Calculated properties

interstitial H in non-crystalline Sn-Zn oxide of metal ratio Sn:Zn = 1:1 (+1 charge state, OH with O bonded to Sn (2.04 Å) and Zn×2 (2.14/2.16 Å), d(H···O) = 1.7 Å to the next O) was studied in r2SCAN meta-GGA (remark: a learned potential made the glass; this method's wavenumbers just missed their lab check), where its harmonic O-H stretch wavenumber equals 2996 cm-1, its O-H bond length equals 1.002 Å and its Bader charge of H equals 0.63 e.